First-principles data

[r²SCAN+rVV10] (100)-oriented Si0.5Ge0.5 with a 2×1 surface whose dimer atoms each carry one H, etch step (*Ge)(*Si)(*SiH)GeH + H2O(g) → (*Ge)(*SiH)GeH(OH) + *SiH (H2O breaking the Ge-Si back bond), reacting Ge (pre-reaction bonds Ge–H 1.54, Ge–Si 2.40/2.46, Ge–Ge 2.44 Å), 2.40 Å bond broken, 1.22 nm² slab cell (remark: one random arrangement of the alloy): Ge-O distance at the transition state (a bond that the reaction forms) = 1.97 Å, Si-H distance at the transition state (a bond that the reaction forms) = 1.93 Å, O-H distance at the transition state (a bond that the reaction breaks) = 1.11 Å, Ge-Si distance at the transition state (a bond that the reaction breaks) = 3.40 Å, lower bound on the transition state's imaginary frequency = 227 cm-1
[r²SCAN+rVV10] Ge(100)-(2×1) fully covered by OH–Ge–Ge–H dimers, all oriented the same way within the row, etch step (*Ge)2(*GeH)Ge(OH) + H2O(g) → (*Ge)(*GeH)Ge(OH)2 + *GeH (H2O breaking the Ge-Ge back bond), the Ge whose 2.45 Å bond is severed, initially bonded to O (1.80 Å) and Ge (2.44, 2.45, 2.52 Å), simulation cell of 1.28 nm²: Ge-O distance at the transition state (a bond that the reaction forms) = 1.90 Å, Ge-H distance at the transition state (a bond that the reaction forms) = 1.77 Å, O-H distance at the transition state (a bond that the reaction breaks) = 1.25 Å, Ge-Ge distance at the transition state (a bond that the reaction breaks) = 3.44 Å, lower bound on the transition state's imaginary frequency = 850 cm-1